Calculated properties

| Crystal | Symmetry | Case | Functional | Remark | Average electron effective mass [m₀] | expt. |
|---|---|---|---|---|---|---|
| C6H4N2O | P2_1/c | at 0.5 GPa | r²SCAN+D3(BJ) | doubtful: the result may have an error that comes from the set-up or the analysis | 8.44 | - |
| ordered CsPt2Se0.5S2.5 | Cm | - | HSE06 | - | 0.49 | - |
| MoH3F3 | R3m | - | r²SCAN+rVV10 | - | 2.81 | - |
| C4H12Br4FeAs | F-43m | [001]–[110] shear strain: +4.5% | HSE06+D3 | doubtful: the result may have an error that comes from the set-up or the analysis | 3.37 | - |
| PNO | Cc | - | WC | - | 1.13 | - |
| Cd2PbSe2Te | P3m1 | - | r2SCAN | - | 0.19 | - |
| Sc2In3YN6 | P3m1 | - | HSE03 | - | 0.52 | - |
| ordered Ga0.5Al0.5N | C2/m | - | r2SCAN | - | 0.33 | - |
| C2H9N5S7 | P-1 | - | HLE17 | doubtful | 3.60 | - |
| LuSb2O4Cl | P4/mmm | - | MGGAC | - | 0.28 | - |
| Rb2CsNbO4 | Ama2 | - | r2SCAN | - | 0.56 | - |
| HfZr2Se6 | P-31c | - | SG4 | - | 0.44 | - |
| BaPtO3 | Cmcm | - | PBEsol | doubtful | 2.18 | - |
| C2Cl4N3P | Cmcm | at 0.5 GPa | HSE06+D3 | doubtful | 3.85 | - |
| NaBiTi2O6 | C2/c | - | r2SCAN | doubtful | 2.74 | - |
| NaAu3HfTe4 | P-43m | biaxial ε_∥ = +2.4%, (001) plane | r2SCAN | - | 0.13 | - |
| Pb3Zn4Te7 | Cm | - | r2SCAN | - | 0.65 | - |
| ordered Cd0.2Zn0.8Se0.6Te0.4 | Cm | (001) plane strained biaxially by +1.6%, remaining dimensions unchanged | r2SCAN | - | 0.11 | - |
| HfSi2O6 | C222 | at 10 GPa | PBEsol | - | 0.60 | - |
| Cu2HgSiSeS2Te | Cm | uniaxially strained by +3% along [001], zero transverse strain | PBEsol | doubtful: the gap is so narrow that the bands may be inverted | 0.11 | - |
| ZnTe | P6_422 | biaxial ε_∥ = -2%, (10-10) plane | TASK | - | 0.11 | unstrained ZnTe (phase not stated): electron mass = 0.122 m_e (3.5 K, cyclotron resonance) |
| PdTe2Br6 | P-1 | at 2 GPa | MS-B86bl | - | 0.52 | - |
| AlSiSbN4 | R3 | - | TM | - | 0.38 | - |
| ordered Ba0.5Sr0.5Cl2 | P4/mmm | biaxial ε_∥ = +2.4%, (110) plane | mBJ | doubtful | 1.02 | - |
| Ba4SbTe2Br | I4/mmm | - | MS-B86bl | doubtful | 0.41 | - |
| K2SnCl4I2 | I4/mmm | - | r2SCAN | - | 0.40 | - |
| C6Al2Cl10N2S4 | P-1 | at 2 GPa | GLLB-SC | doubtful | 2.32 | - |
| InVO4-V | - | biaxial ε_∥ = +2%, (100) plane | PBEsol | doubtful | 2.27 | - |
| AlGaTe2 | Cm | +3% biaxial strain in the (001) plane, other dimensions held | GLLB-SC | - | 0.15 | - |
| 3R-MoSe2 | - | uniaxially strained by +2% along [0001], zero transverse strain | vdW-DF-cx | - | 0.63 | MoSe2 (P63/mmc): electron mass = 0.8 m_e (monolayer) |
| C5H4F2OS2 | C2/c | - | HSE06+D3(BJ) | doubtful | 1.93 | - |
| LiZn2GaS4 | I-42m | - | PBEsol+D3 | - | 0.22 | - |